Computed values

| compound | space group | system | functional | result |
|---|---|---|---|---|
| Cd<sub>3</sub>Se<sub>2</sub>Te | #10 | - | DFT-PBEsol | average DOS within approximately ±0.4 eV of the Fermi level 0.324 states/eV per atom |
| Ta<sub>6</sub>W<sub>5</sub>Nb | #71 | -1% equibiaxial strain in (001) | DFT-PBEsol | average DOS within approximately ±0.4 eV of the Fermi level 0.826 states/eV per atom; strain energy 3.527 meV atom⁻¹; average in-plane stress (tensile positive) -3.429 GPa |